Calculated properties

Calculations on interstitial Si in cubic Sc2O3 (Ia-3) with r²SCAN (remark: the spin is unsure; a lower state may be missing) yield a local moment on the Si atom (charge +1, in its PAW sphere) of 0.00 μB.